Q: What does r2SCAN+rVV10 give for PdTe5 [#10]?
A: The magnetic moment per atom is 0.00 μB/atom.

Task: estimate the r2SCAN meta-GGA result for Al12Na10Ni7O36 [#12].
Answer: volume 10.0 Å3/atom

Task: estimate the PBEsol+DMFT at 600 K with a fixed double counting result for Au3PdTi [#8] (double counting: fixed, bands: pbesol, kelvin: 600).
Answer: relative DMFT spectral weight of the magnetic ions at the poorer gap edge (taken as 0 for no gap or a gap set by a wide band) 0.00 %

Task: estimate the r2SCAN meta-GGA result for BBeCo [#11].
Answer: formation energy per atom -0.13 eV/atom

Task: estimate the PBEsol+DMFT at 600 K with a fixed double counting result for FeNbSi [#62] (double counting: fixed, bands: pbesol, kelvin: 600).
Answer: relative DMFT spectral weight of the magnetic ions at the poorer gap edge (taken as 0 for no gap or a gap set by a wide band) 0.00 %

Q: What does r2SCAN meta-GGA give for Rh2ScV [#225]?
A: The crystallographic density Dx is 8.19 g/cm3, the ΔE vs. competing phases is 117 meV atom⁻¹, the E_coh per atom is 5.54 eV/atom and the D(EF) is 0.60 per eV per atom.

Q: What does a fit to the RPA's screening (on r2SCAN's bands) give for Zn2Ti3O8 [P21]?
A: The screening parameter is 1.30 Å⁻¹.

Q: What does r2SCAN+rVV10 give for the (112) surface of Cs2TiS3 [Cmcm]?
A: The γ_surf is 0.33 J/m².

Q: What does r2SCAN meta-GGA give for NV3Zn [#63]?
A: The crystallographic density Dx is 6.56 g/cm3, the ΔE vs. competing phases is 73 meV atom⁻¹, the E_coh per atom is 4.70 eV/atom and the D(EF) is 0.40 per eV per atom.

Task: estimate the r2SCAN meta-GGA result for CuLaMnO2P2Th [#129].
Answer: maximum magnetic moment on an individual atom 3.61 μ_B, saturation magnetic polarisation Js 0.00 T, magnitude of the spin polarisation P at the Fermi energy 0.00 % and energy of the lowest non-ferromagnetic order relative to the ferromagnetic state -472.4 meV per magnetic atom

Task: estimate the AFQMC on cohesion (against r2SCAN) result for CdZnTe2 [P-4m2].
Answer: cohesive energy correction ΔE_coh from AFQMC 0.02 eV/atom

Q: What does r2SCAN+rVV10 give for B24Br6FN22O2Sb5(001) surface [#1]?
A: The γ_surf is 0.14 J/m².

Task: estimate the r2SCAN meta-GGA result for ScAlSiO5 [Pnma].
Answer: formation energy per atom -3.35 eV/atom

Task: estimate the r2SCAN meta-GGA result for V3MnNi8 [Fmmm].
Answer: crystallographic density Dx 8.41 g/cm3, ΔE vs. competing phases 45 meV atom⁻¹, E_coh per atom 4.73 eV/atom and D(EF) 0.73 per eV per atom

Q: What does r2SCAN meta-GGA give for Ba4CoFeN4 [#8]?
A: The volume is 20.8 Å3/atom.

Q: What does r2SCAN meta-GGA give for C3CaZr5 [#13]?
A: The volume is 18.7 Å3/atom.